{"compound": "amorphous Al2O3 film surface with an areal OH density of 7.2/nm²", "system": "reaction O-H* + Mo(MeCp)(CO)2(NO) → O-Mo(CO)2(NO)* + MeCpH (Mo(MeCp)(CO)2(NO) = dicarbonyl(methylcyclopentadienyl)(nitrosyl)molybdenum) at a full inhibitor layer of acetylacetone (enol) (bound by Hacac + OH* → C5H7O2* + H2O; 3.6 per nm²), less one molecule per cell,, 1.11 nm² supercell, gas pressure 10 Pa", "method": "transition-state theory on ωB97M-V//r2SCAN+rVV10", "remark": "not checked against measurements; one patch of a glass that a learned potential made; the slab has a lower form; with estimated vibrations", "Arrhenius activation energy of the surface reaction starting from the adsorbed state at 250 °C [eV]": 1.97, "base-10 logarithm of the unimolecular rate constant from the adsorbed state in s⁻¹ at 250 °C": -7.2, "log10 of the backward rate constant (s⁻¹) at 250 °C": 7.6, "log10 γ (γ = reaction probability per collision) at 250 °C": -19.1}
{"compound": "bare TiN(100)", "system": "reaction Ru(chd)(CO)3 → C9H7O3Ru* + H* (by C-H scission, on the surface's metal atoms; Ru(chd)(CO)3 = tricarbonyl(1,3-cyclohexadiene)ruthenium) at a full inhibitor layer of butylphosphonic acid (bound by BuPO3H2 → PC4H10O3* + ½ H2; 5.6 per nm²), less one molecule per cell,, 1.78 nm² cell, gas at 10 Pa", "method": "transition-state theory on r2SCAN+rVV10", "remark": "not checked against measurements; from a constrained structure, not a true saddle; with estimated vibrations", "Arrhenius activation energy of the surface reaction starting from the adsorbed state at 250 °C [eV]": 3.45, "log10 of the frequency factor for reaction of the adsorbed molecule in s⁻¹ at 250 °C": 12.3, "base-10 logarithm of the unimolecular rate constant from the adsorbed state in s⁻¹ at 250 °C": -20.9, "log10 γ (γ = reaction probability per collision) at 250 °C": -34.4}
{"compound": "Cu2O(100) with 5.6 bridging OH/nm² (model of native copper oxide)", "system": "reaction O-H* + MoCl5 → O-MoCl4* + HCl at a full inhibitor layer of (dimethylamino)trimethylsilane (bound by SiMe3(NMe2) + H* → SiC3H9* + C2H7N; 2.8 per nm²), less one molecule per cell,, 1.43 nm² supercell, gas pressure 10 Pa", "method": "transition-state theory on HSE06-D3(BJ)//r2SCAN+rVV10", "remark": "not checked against measurements; its electronic state is in doubt; with estimated vibrations", "Arrhenius activation energy of the surface reaction starting from the adsorbed state at 400 °C [eV]": 1.01, "base-10 logarithm of the unimolecular rate constant from the adsorbed state in s⁻¹ at 400 °C": 5.3, "log10 of the backward rate constant (s⁻¹) at 400 °C": 8.7, "log10 γ (γ = reaction probability per collision) at 400 °C": 0.0}
{"compound": "bare Co(0001)", "system": "reaction BuSH → SBu* + H* (by S-H scission; BuSH = butanethiol), 0.84 nm² cell, gas at 10 Pa", "method": "transition-state theory on optB88-vdW//r2SCAN+rVV10", "remark": "r2SCAN+rVV10 missed its lab check on sticking probabilities", "Arrhenius activation energy of the surface reaction starting from the adsorbed state at 250 °C [eV]": 0.24, "base-10 logarithm of the unimolecular rate constant from the adsorbed state in s⁻¹ at 250 °C": 10.1, "log10 of the backward rate constant (s⁻¹) at 250 °C": 0.1, "log10 γ (γ = reaction probability per collision) at 250 °C": 0.0}
{"compound": "amorphous TiO2 with 4.1 OH per nm², carrying the product of O-H* + MoO2Cl2 → O-MoO2Cl* + HCl", "system": "reaction MoO2Cl* + H2 → MoHO2* + HCl, 1.46 nm² cell, gas at 10 Pa", "method": "transition-state theory on rev-vdW-DF2//r2SCAN+rVV10", "remark": "not checked against measurements; one patch of a glass that a learned potential made; the precursor's own reaction is doubtful", "Arrhenius activation energy of the surface reaction starting from the adsorbed state at 250 °C [eV]": 1.24, "base-10 logarithm of the unimolecular rate constant from the adsorbed state in s⁻¹ at 250 °C": -2.7, "log10 of the backward rate constant (s⁻¹) at 250 °C": 7.6, "activation energy from the local Arrhenius slope for gaseous product desorption at 250 °C [eV]": 0.31, "log10 of the desorption rate constant of the gaseous product in s⁻¹ at 250 °C": 12.1, "log10 γ (γ = reaction probability per collision) at 250 °C": -15.2}
{"compound": "clean (111) facet of Cu", "system": "reaction RuCp2 → C10H9Ru* + H* (by C-H scission; RuCp2 = bis(cyclopentadienyl)ruthenium) at a full inhibitor layer of pyridine (bound by pyridine → C5H4N* + ½ H2; 4.7 per nm²), less one molecule per cell,, 1.48 nm² supercell, gas pressure 10 Pa", "method": "transition-state theory on rev-vdW-DF2//r2SCAN+rVV10", "remark": "not checked against measurements; with estimated vibrations", "Arrhenius activation energy of the surface reaction starting from the adsorbed state at 250 °C [eV]": 1.84, "base-10 logarithm of the unimolecular rate constant from the adsorbed state in s⁻¹ at 250 °C": -5.0, "log10 of the backward rate constant (s⁻¹) at 250 °C": 6.5, "log10 γ (γ = reaction probability per collision) at 250 °C": -17.3}
{"compound": "a-Si3N4 slab terminated by NH2 (4.3 nm⁻²) and NH (4.3 nm⁻²)", "system": "reaction [C2H2O2]H* + RuO4 → [C2H2O2]ORuO2(OH)* at a full inhibitor layer of acetic acid (bound by AcOH + NH2* → C2H3O2* + NH3; 4.3 per nm²), less one molecule per cell,, 1.16 nm² supercell, gas pressure 10 Pa", "method": "transition-state theory on optB88-vdW//r2SCAN+rVV10", "remark": "not checked against measurements; its edge-sharing tetrahedra may be unusually reactive; one patch of a glass that a learned potential made; the slab has a lower form; with estimated vibrations", "Arrhenius activation energy of the surface reaction starting from the adsorbed state at 250 °C [eV]": 1.26, "base-10 logarithm of the unimolecular rate constant from the adsorbed state in s⁻¹ at 250 °C": -0.3, "log10 of the backward rate constant (s⁻¹) at 250 °C": -0.4, "log10 γ (γ = reaction probability per collision) at 250 °C": -9.7}
{"compound": "clean (0001) facet of Ru", "system": "reaction Ru(EtCp)(NC4H4) → Ru(EtCp)* + NC4H4* (Ru(EtCp)(NC4H4) = (ethylcyclopentadienyl)(pyrrolyl)ruthenium) at a full inhibitor layer of bis(dimethylamino)dimethylsilane (bound by SiMe2(NMe2)2 → SiC6H17N2* + ½ H2; 1.9 per nm²), less one molecule per cell,, 1.57 nm² supercell, gas pressure 10 Pa", "method": "transition-state theory on optB88-vdW//r2SCAN+rVV10", "remark": "not checked against measurements; an unconfirmed saddle; with estimated vibrations", "Arrhenius activation energy of the surface reaction starting from the adsorbed state at 250 °C [eV]": 1.42, "base-10 logarithm of the unimolecular rate constant from the adsorbed state in s⁻¹ at 250 °C": -0.6, "log10 of the backward rate constant (s⁻¹) at 250 °C": -9.4, "log10 γ (γ = reaction probability per collision) at 250 °C": -3.2}
{"compound": "SiOCH model surface of methylated a-SiO2 (2.8 Si-CH3/nm², 1.4 OH/nm²)", "system": "reaction OH* + PhCOOH → C7H5O2* + H2O (PhCOOH = benzoic acid), 1.45 nm² supercell, gas pressure 10 Pa", "method": "transition-state theory on rev-vdW-DF2//r2SCAN+rVV10", "remark": "this method missed its lab check on sticking probabilities; one patch of a glass that a learned potential made; the slab may have a lower form", "Arrhenius activation energy of the surface reaction starting from the adsorbed state at 250 °C [eV]": 1.03, "base-10 logarithm of the unimolecular rate constant from the adsorbed state in s⁻¹ at 250 °C": 2.5, "log10 of the backward rate constant (s⁻¹) at 250 °C": 4.2, "log10 γ (γ = reaction probability per collision) at 250 °C": -8.7}
{"compound": "bare W(110)", "system": "reaction HfCl4 → HfCl3* + Cl* at a full inhibitor layer of ethanol (bound by EtOH → C2H5O* + ½ H2; 6.7 per nm²), less one molecule per cell,, 1.48 nm² cell, gas at 10 Pa", "method": "transition-state theory on r2SCAN+rVV10", "remark": "not checked against measurements; from a constrained structure, not a true saddle; the inhibitors move aside, over an unknown barrier; the reference layer relaxed to a lower form; the top may be a constrained point on the way into the layer; with estimated vibrations", "Arrhenius activation energy of the surface reaction starting from the adsorbed state at 250 °C [eV]": 0.43, "log10 of the frequency factor for reaction of the adsorbed molecule in s⁻¹ at 250 °C": 12.1, "base-10 logarithm of the unimolecular rate constant from the adsorbed state in s⁻¹ at 250 °C": 8.0, "log10 of the backward rate constant (s⁻¹) at 250 °C": -5.0, "log10 γ (γ = reaction probability per collision) at 250 °C": -5.8}
{"compound": "amorphous HfO2 film surface with an areal OH density of 6.7/nm²", "system": "reaction O-H* + PH3 → O-PH2* + H2, 1.19 nm² supercell, gas pressure 10 Pa", "method": "transition-state theory on HSE06-D3(BJ)//r2SCAN+rVV10", "remark": "r2SCAN+rVV10 missed its lab check on sticking probabilities; a lower path may exist; one patch of a glass that a learned potential made; with estimated vibrations", "Arrhenius activation energy of the surface reaction starting from the adsorbed state at 250 °C [eV]": 2.40, "base-10 logarithm of the unimolecular rate constant from the adsorbed state in s⁻¹ at 250 °C": -11.6, "log10 of the backward rate constant (s⁻¹) at 250 °C": -3.9, "log10 γ (γ = reaction probability per collision) at 250 °C": -20.9}
{"compound": "Si(100)-(2×1) with one Si–OH and one Si–H per dimer and all Si–OH sites along the same edge of the row", "system": "reaction O-H* + HfCl4 → O-HfCl3* + HCl, 1.18 nm² supercell, gas pressure 10 Pa", "method": "transition-state theory on optB88-vdW//r2SCAN+rVV10", "remark": "r2SCAN+rVV10 missed its lab check on sticking probabilities", "Arrhenius activation energy of the surface reaction starting from the adsorbed state at 250 °C [eV]": 0.52, "base-10 logarithm of the unimolecular rate constant from the adsorbed state in s⁻¹ at 250 °C": 7.5, "log10 of the backward rate constant (s⁻¹) at 250 °C": 11.3, "log10 γ (γ = reaction probability per collision) at 250 °C": -0.1}